indium aluminum gallium nitride (In₄AlGaN₆) (#6) | r²SCAN+D3(BJ) (remark: doubtful: it includes the strain energy of another functional's geometry) | mixing energy relative to In₂GaN₃ and In₂AlN₃ in the Pm structure 1.223 meV per atom